Ca2YAl in P4mm, no. 99; r2SCAN; dNN(Y–Al): 3.10 Å; dNN(Ca–Al): 3.23 Å; NN Ca–Ca separation: 3.65 Å
Sr2Pt2Zn3 in C2/m; r2SCAN; dNN(Pt–Zn): 2.58 Å; dNN(Sr–Pt): 3.07 Å
Bi2MnF12 in P1; r²SCAN+U; dNN(Mn–F): 1.74 Å; dNN(Bi–F): 1.97 Å
Rb2CuCl2F4 in I4/mmm, no. 139; r2SCAN; dNN(Cu–F): 1.86 Å; NN Cl–Cl separation: 2.08 Å; dNN(Rb–F): 3.05 Å
ordered K2.5Li0.5As in P6_3/mmc, no. 194; r²SCAN+rVV10; dNN(Li–As): 2.41 Å; dNN(K–As): 3.32 Å; dNN(K–Li): 3.32 Å
CoNiAs4 in P2/m, no. 10; r2SCAN; dNN(Co–As): 2.31 Å; dNN(Ni–As): 2.36 Å
RbEuBi in P4/nmm, no. 129; r²SCAN+rVV10; dNN(Eu–Bi): 3.32 Å; dNN(Rb–Bi): 3.71 Å
Mn2Am2O7 in Fd-3m, no. 227; r²SCAN+U; dNN(Mn–O): 1.97 Å; dNN(Am–O): 2.19 Å
cubic caesium potassium antimonide; r²SCAN+rVV10; dNN(Cs–K): 3.70 Å; dNN(K–Sb): 3.70 Å
La2Pd4Zn3Sn in P-4m2, no. 115; r2SCAN; dNN(Pd–Zn): 2.48 Å; dNN(Pd–Sn): 2.63 Å; dNN(La–Pd): 3.28 Å
La8In2Al in C2/m, no. 12; r2SCAN; dNN(La–Al): 3.16 Å; dNN(La–In): 3.36 Å
Ti6Sn2C in Fm-3m; r2SCAN; dNN(Ti–C): 2.14 Å; dNN(Ti–Sn): 2.96 Å
Sr4CaRu3O12 in Im-3m; r2SCAN; dNN(Ru–O): 1.87 Å; dNN(Ca–O): 2.15 Å; dNN(Sr–O): 2.84 Å
Gd2H2Br3Cl in P3m1, no. 156; r²SCAN+rVV10; dNN(Gd–H): 2.22 Å; dNN(Gd–Cl): 2.81 Å; dNN(H–Br): 2.93 Å; dNN(Gd–Br): 2.94 Å
Cs3La2PuS6 in C2/m, no. 12; r²SCAN+rVV10; dNN(Pu–S): 2.84 Å; dNN(La–S): 2.91 Å; dNN(Cs–S): 3.49 Å
Ca2Pt9Ga6 in P6/mmm, no. 191; r2SCAN; dNN(Pt–Ga): 2.53 Å; dNN(Ca–Pt): 3.22 Å
titanium(II) oxide in Pmm2, no. 25; r²SCAN+U; dNN(Ti–O): 1.95 Å
CdCo2Se4 in Fd-3m, no. 227; r2SCAN; dNN(Co–Se): 2.41 Å; dNN(Cd–Se): 2.59 Å
CuIn2F8 in C2/m, no. 12; r2SCAN; dNN(Cu–F): 1.84 Å; dNN(In–F): 2.06 Å
CaRh6In5 in Cmmm; r2SCAN; dNN(Rh–In): 2.73 Å; dNN(Ca–Rh): 2.85 Å
Ra2CuSi2O7 in P-421m; r²SCAN+U; dNN(Si–O): 1.60 Å; dNN(Cu–O): 1.97 Å; dNN(Ra–O): 2.69 Å
Cs2YbBr4 in I4/mmm; r²SCAN+rVV10; dNN(Yb–Br): 2.80 Å; dNN(Cs–Br): 3.55 Å
GdMg2MnH8 in P-3m1, no. 164; r2SCAN; dNN(Mn–H): 1.61 Å; dNN(Mg–H): 1.97 Å; dNN(Gd–H): 2.36 Å
La2PdCuGe2 in P-6m2, no. 187; r2SCAN; dNN(Cu–Ge): 2.49 Å; dNN(Pd–Ge): 2.49 Å; dNN(La–Pd): 3.26 Å
TiNb5Co6 in Immm, no. 71; r2SCAN; dNN(Ti–Co): 2.62 Å; dNN(Nb–Co): 2.64 Å
TiNb2O7 in Cm; r2SCAN; dNN(Ti–O): 1.73 Å; dNN(Nb–O): 1.77 Å
CaAcTcN4 in P21/m; r2SCAN; dNN(Tc–N): 1.76 Å; dNN(Ca–N): 2.42 Å; dNN(Ac–N): 2.61 Å
YPd8 in I4/mmm, no. 139; r2SCAN; NN Pd–Pd separation: 2.75 Å; dNN(Y–Pd): 2.85 Å
In2Mo2O7(SeO3)2·H2O in C2/c, no. 15; r2SCAN; dNN(H–O): 0.98 Å; dNN(Mo–O): 1.69 Å; dNN(Se–O): 1.69 Å; dNN(In–O): 2.09 Å
SrMg2InGe in I4mm; r2SCAN; dNN(In–Ge): 2.71 Å; dNN(Mg–Ge): 2.78 Å; dNN(Sr–Ge): 3.49 Å
bayerite (alumina trihydrate); r²SCAN+rVV10; dNN(O–H): 0.97 Å; dNN(Al–O): 1.87 Å
Na4WO5 in P-1; r2SCAN; dNN(W–O): 1.85 Å; dNN(Na–O): 2.25 Å